{"formula": "near-interfacial V_O in an amorphous HfO₂/InGaZn₄O₇ bilayer, both layers amorphous", "case": "distance to interface 1 = 6.7 Å, in a-InGaZn₄O₇, nearest neighbors 2 × Ga, 1 × Zn", "xc": "DFT-HSE06", "remark": "one site in one model; a metastable level; the glass itself may hold the carrier; this method missed its lab check; includes rebonding", "vertical charge transition level above the VBM of amorphous InGaZn₄O₇ (charge +1 → 0) [eV]": 3.03, "reorganization energy in the final charge state, q = +1 → 0 [eV]": 1.26, "vertical charge transition level above the VBM of amorphous InGaZn₄O₇ (charge 0 → +1) [eV]": 0.55, "reorganization energy in the final charge state, q = 0 → +1 [eV]": 1.23, "mass-weighted atomic displacement on charge capture or emission, ΔQ (+1/0) [amu^½ Å]": 7.7}